Simulation summary

HISS run on H_i at the a-SiO₂/a-InGaZnO₄ interface (model no. 2), site in a-SiO₂ at 0.9 Å from interface no. 2, bound to 1 O in the +1 state and to 1 Zn in the -1 state, Fermi energy at the a-InGaZnO₄ valence band edge, vs. H₂ molecules (remark: one site in one model; not checked against measurements) finished: E^f (q = 0) = 2.29 eV, E^f (q = -1) = 4.41 eV
optB88-vdW//rev-vdW-DF2 run on NH₂ on Rh(111) in the presence of preadsorbed EtCp (1.9 ligands/nm²), cell cross-section 1.57 nm^2 (remark: the same calculation in rev-vdW-DF2 missed its lab check on clean surfaces) finished: formation energy relative to NH₃(g) and H₂(g) = -0.26 eV
DD-PBE0 run on F interstitial in an amorphous Ga-Zn mixed oxide (Ga:Zn = 1:5 by moles of metal), fluoride site in the -1 state, F bound to 3 Zn (2.00, 2.14, 2.37 Å), E_F at the CB edge, vs. ½F₂ (remark: a learned potential made the glass; not checked against measurements; one site in one model) finished: defect formation energy E^f[X^q] for q = -1 = -3.69 eV
rev-vdW-DF2 run on P2 on the mixed aluminum/scandium-terminated Al₃Sc (111) surface (remark: this method missed its lab check) finished: formation energy relative to PH₃(g) and H₂(g) = -1.99 eV
r²SCAN+rVV10//rev-vdW-DF2 run on Mo(HBr)NBr/β-Mo₂N(001) (mixed Mo/N termination) (remark: the same calculation in rev-vdW-DF2 missed its lab check; some starts fell apart, so it may be short-lived) finished: ΔE_f [Mo(s), HBr(g), NH₃(g), H₂(g) reference] = -1.90 eV
HISS run on nitrogen incorporated in place of oxygen in an amorphous oxide of In, Ga and Zn in the atomic ratio 1:2:1, in place of O that was bonded to Ga at 1.95 and 1.98 Å, Zn at 2.03 Å and In at 2.16 Å, Fermi energy at the conduction band edge, with respect to ½N₂ and ½O₂ (remark: a learned potential made the glass; not checked against measurements, and a related check on crystals missed; a single hole may be bound too weakly; one site in one model) finished: defect formation energy E^f[X^q] for q = 0 = 5.03 eV
HSE06 run on N₂_i molecule in a-In-Ga-Zn-O at an In:Ga:Zn atomic ratio of 3:2:1, at a void-edge site hosting molecular N₂ at q = 0, neither N coordinated to a metal, E_F = E_C, N₂ gas reference (remark: a learned potential made the glass; not checked against measurements; without dispersion; one site in one model) finished: defect formation energy E^f[X^q] for q = 0 = 0.63 eV
r²SCAN+rVV10//rev-vdW-DF2 run on atomic Si adsorbed on Co/Si-terminated CoSi(100) precovered with 7.7 O per nm², cell cross-section 1.17 nm^2 (remark: the same calculation in rev-vdW-DF2 missed its lab check on clean surfaces; the energy of spin polarization is rev-vdW-DF2's; the layer rearranges into a lower form than its reference; the layer has a lower arrangement that the search missed; the slab's lower magnetic state isn't used) finished: formation energy relative to SiH₄(g) and H₂(g) = -0.22 eV, coverage-induced change in adsorption energy from the clean surface (positive if weaker) = 0.04 eV
r2SCAN run on F on O's site in amorphous InGaZnO4 of low density (5.24 g/cm³), at an O site originally bonded to Zn at 2.00 Å, In at 2.04 Å, In at 2.05 Å, Fermi level at the conduction band minimum, against ½F2 and ½O2 (remark: a learned potential made the glass; not checked against measurements; one site in one model; in a larger cell the conduction band may take its electrons) finished: defect formation energy E^f[X^q] for q = -1 = 0.08 eV
r2SCAN run on N_O in amorphous In-Zn oxide (In:Zn = 2:1), former O site (4 × In, originally 2.10, 2.18, 2.26, 2.26 Å), E_F at CB edge, vs. 1/2 N₂ and 1/2 O₂ (remark: a learned potential made the glass; not checked against measurements, and a related check on crystals missed; a single hole may be bound too weakly; one site in one model) finished: defect formation energy E^f[X^q] for q = 0 = 4.85 eV
optB88-vdW//rev-vdW-DF2 run on NH₂ on Mo(110) with 7.1 preadsorbed NH per nm², cell cross-section 1.12 nm^2 (remark: the same calculation in rev-vdW-DF2 missed its lab check on clean surfaces; the layer has a lower arrangement that the search missed; the search may have missed a lower arrangement of the layer) finished: formation energy relative to NH₃(g) and H₂(g) = -1.04 eV, coverage-induced change in adsorption energy from the clean surface (positive if weaker) = 0.22 eV
optB88-vdW//rev-vdW-DF2 run on Si atom adsorbed on the Ir(111) surface (remark: the same calculation in rev-vdW-DF2 missed its lab check) finished: formation energy relative to SiH₄(g) and H₂(g) = -1.48 eV
HISS run on nitrogen incorporated in place of oxygen in an amorphous oxide of In, Ga and Zn in the atomic ratio 4:1:1, averaged across sites, E_F at the CBM, relative to half the N₂ and half the O₂ energies (remark: a learned potential made the glass; not checked against measurements, and a related check on crystals missed) finished: defect formation energy E^f[X^q] for q = +1 = 5.96 eV, defect formation energy E^f[X^q] for q = -1 = 4.24 eV
r2SCAN run on aluminum adatom on the (100) face of fcc aluminum, ideal bulk-truncated surface (remark: not checked against measurements) finished: bulk-referenced formation energy = 0.48 eV
optB88-vdW//rev-vdW-DF2 run on surface-bound Co(CH₃N(CH₃)CH₂CHN(CH₃)CH₃)Cl₂ on CoSi₂(111) with silicon termination (remark: the same calculation in rev-vdW-DF2 missed its lab check; a bond is so stretched that an adsorbate may be little more than its pieces; some starts fell apart, so it may be short-lived) finished: ΔE_f (vs. Co(s), CH₄(g), NH₃(g), HCl(g), H₂(g)) = 2.75 eV
optB88-vdW//rev-vdW-DF2 run on SiHOCH3 adsorbed on Si-terminated ZrSi2(021) (axes c < a < b) (remark: the same calculation in rev-vdW-DF2 missed its lab check) finished: E_form using CH₄, H₂O, SiH₄ and H₂ gases as references = -0.47 eV
HSE06 (relaxed in HSE06) run on F_O in amorphous Ga-Zn oxide (Ga:Zn = 5:1), O site, originally CN = 3 with r(O–Ga) = 1.85, 1.85, 1.89 Å, E_C − E_F = 0, w.r.t. ½F₂ and ½O₂ (remark: a learned potential made the glass; not checked against measurements; one site in one model; the ion has left its site, so it's more like an interstitial near a neutral vacancy) finished: defect formation energy E^f[X^q] for q = -1 = 0.25 eV
r²SCAN+rVV10//rev-vdW-DF2 run on CH₃CH₂CH* on Al-terminated Al₃Ti(110) (remark: the same calculation in rev-vdW-DF2 missed its lab check) finished: formation energy relative to CH₄(g) and H₂(g) = 2.38 eV
RPBE//rev-vdW-DF2 run on Cp adsorbed on Ru(0001) (remark: the same calculation in rev-vdW-DF2 missed its lab check) finished: formation energy relative to CH₄(g) and H₂(g) = 5.51 eV
r²SCAN+rVV10//rev-vdW-DF2 run on CH₂CC adsorbed on the Ni(111) surface (remark: the same calculation in rev-vdW-DF2 missed its lab check) finished: formation energy relative to CH₄(g) and H₂(g) = 4.03 eV
rev-vdW-DF2 run on SiH2 adsorbed on Si-terminated NiSi2(111) (remark: this method missed its lab check) finished: formation energy relative to SiH₄(g) and H₂(g) = -0.32 eV
HSE06 run on fluorine interstitial (F_i) in a-In-Ga-Zn-O with In:Ga:Zn = 10:1:1, mean over 3 sites with 2 In around the defect's anion, Fermi level at the conduction band minimum, against ½F2 (remark: a learned potential made the glass; not checked against measurements) finished: defect formation energy E^f[X^q] for q = -1 = -2.87 eV
RPBE//rev-vdW-DF2 run on cyclo[CCHCHCHCHCH] adsorbed on Al-terminated RuAl(100) precovered with 7.4 Al per nm², cell cross-section 1.07 nm^2 (remark: the same calculation in rev-vdW-DF2 missed its lab check on clean surfaces) finished: formation energy relative to CH₄(g) and H₂(g) = 7.56 eV, coverage-induced change in adsorption energy from the clean surface (positive if weaker) = 0.32 eV
HSE06 (relaxed in HSE06) run on an interstitial N2 molecule in amorphous Ga-Zn oxide (Ga:Zn = 1:1), at a site beside a void where it rests at charge 0 as an N2 molecule, with N bonded to no metal, and N bonded to no metal, Fermi level at the conduction band minimum, against N2 gas (remark: a learned potential made the glass; not checked against measurements; without dispersion; one site in one model) finished: defect formation energy E^f[X^q] for q = 0 = 1.45 eV